First-principles data

Q: What does LDA give for BiFeCu (No. 129) (+1.6% uniaxial strain along [001], other dimensions held) (remark: doubtful)?
A: The magnetocrystalline anisotropy per atom (positive favours an easy axis over an easy plane) is -0.306 meV per atom and the K_MCA (> 0 for an easy axis) is -2.990 MJ/m³.

Q: What does PBEsol give for RhNi4 (I4/mmm) (-2% biaxial strain in the (001) plane) (remark: doubtful: the k-mesh, or the interpolation on it, may be too coarse)?
A: The magnetocrystalline anisotropy per atom (positive favours an easy axis over an easy plane) is -0.006 meV per atom and the K_MCA (> 0 for an easy axis) is -0.092 MJ/m³.